NiRu intermetallic (space group R-3m); PBE; density of states within about 0.2 eV of the Fermi level: 1.375 states/eV per atom; mean Fermi velocity: 3.576 10⁵ m/s
strontium, (10-10) surface slab, approximately 11 Å thick; WC (remark: doubtful: the average over energy may be far from the value at the Fermi level itself, and can even change the other way); density of states within about 0.2 eV of the Fermi level: 1.495 states/eV per atom
tantalum molybdenum selenide (TaMoSe4) (space group Cm); rVV10; density of states within about 0.2 eV of the Fermi level: 0.601 states/eV per atom
ordered MoSi0.5Ge0.5, (100) surface slab, ~10 Å thick, outermost Mo replaced by V; PBE; density of states within about 0.2 eV of the Fermi level: 0.821 states/eV per atom
Ba2SrSi6 (space group C2/m), (010) surface, 4.0 Å film; r2SCAN+D4+SOC (remark: doubtful); density of states within about 0.2 eV of the Fermi level: 0.476 states/eV per atom
GeSi3C3Sn (space group R3m); PBEsol; density of states within about 0.2 eV of the Fermi level: 0.134 states/eV per atom
W2Mo5 intermetallic (space group R-3m), (0001) facet, 19.0 Å thin film; PBE; density of states within about 0.2 eV of the Fermi level: 0.707 states/eV per atom
(100) Al2GaN2As surface (space group I-4m2), 10.1 Å thin film; LDA; density of states within about 0.2 eV of the Fermi level: 0.117 states/eV per atom
NiB, (001) film, about 9 Å thick, with Al for the outermost B; PBE; density of states within about 0.2 eV of the Fermi level: 0.438 states/eV per atom
lanthanum monosilicide (space group Cmcm); r²SCAN; density of states within about 0.2 eV of the Fermi level: 0.686 states/eV per atom
tantalum diselenide (space group P63/mmc), ultrathin sheet, 3 monolayers; LDA; density of states within about 0.2 eV of the Fermi level: 0.819 states/eV per atom
titanium aluminide (space group P-3m1); r²SCAN; density of states within about 0.2 eV of the Fermi level: 0.713 states/eV per atom; mean Fermi velocity: 3.977 10⁵ m/s
AuCu4 intermetallic (space group R-3m), (10-11) facet, 4.6 Å thin film; LDA; density of states within about 0.2 eV of the Fermi level: 0.301 states/eV per atom
(0001) ordered In0.25Al0.75 surface (space group P63/mmc), 5.1 Å thin film; PBE (remark: doubtful); density of states within about 0.2 eV of the Fermi level: 0.506 states/eV per atom
tantalum boride (Ta3B4) (space group Immm), (010) facet, 8.2 Å thin film; r²SCAN; density of states within about 0.2 eV of the Fermi level: 0.433 states/eV per atom
platinum cobalt silicide (PtCo2Si6) (space group Immm); PBEsol; density of states within about 0.2 eV of the Fermi level: 0.300 states/eV per atom